DFT results

| crystal | symmetry | system | functional | remark | result |
|---|---|---|---|---|---|
| MgAg2Cd | Fm-3m | neutral Cd-on-Mg antisite, 32-atom cell | rev-vdW-DF2 | - | average DOS within approximately ±0.4 eV of the Fermi level 0.278 states/eV per atom |
| B1 HfN | - | (001) surface plane, film 4.5 angstroms in thickness | DFT-PBE | - | average DOS within approximately ±0.2 eV of the Fermi level 0.480 states/eV per atom |
| Fe | Fm-3m | Cu substituting for Fe, 1 in 27 | r2SCAN+rVV10 | doubtful: the cells may be in different spin or electronic states, so their differences needn't come from the stated change | substitutional energy -15.54 eV |
| InGa2Al2N5 | Cm | - | DFT-r2SCAN | - | lattice parameter along the a axis 5.559 Å; b-axis lattice constant 3.210 Å; c lattice constant 13.37 Å |
| In6Te3Se2S | - | nanosheet | LAK | doubtful | electron affinity χ 3.84 eV |
| WMoN2 | P3m1 | (11-20) surface plane, film 4.4 angstroms in thickness | DFT-PBEsol | - | WF 3.71 eV |
| WMoS2Se2 | Cm | nanosheet, 2 ML | PBE+D3(BJ) | doubtful | ionisation energy 5.14 eV |
| Y3Sc2In3N8 | Pm | zirconium atom occupying a scandium lattice site (ZrSc) (site 2 of 2), site fraction 1/4 | DFT-PBE | doubtful | total magnetization of the cell 0.105 μ_B; largest single-site spin moment (m_max) 0.006 μ_B |
| Pb2SSe | P4mm | - | DFT-PBEsol | - | volume 27.1 Å³ per atom |
| HfMoCN | P3m1 | - | DFT-PBEsol | - | volume 11.0 Å³ per atom |
| SiP | - | nanosheet | DFT-r2SCAN | - | electron affinity χ 3.89 eV |
| Rb2Sn4Cl5Br5 | Cm | - | PET-OMat-S (machine-learned potential) | - | bulk modulus 7 GPa |